We ran LAK on r2SCAN geometries on an O atom (bonded to 1 In, 1 Ga and 1 Zn; 2.72 Å from the defect) at an O vacancy (charge +2; the missing O was bonded to 1 In and 2 Ga; nearest metals In at 2.5 Å, Ga at 2.6 Å, Ga at 2.8 Å, Zn at 3.3 Å and Zn at 3.3 Å) in low-density amorphous InGaZnO4 (4.75 g/cm³) (remark: such values missed their lab check; a learned potential made the glass) and found that its quadrupole coupling C_Q of ¹⁷O is 4.94 MHz.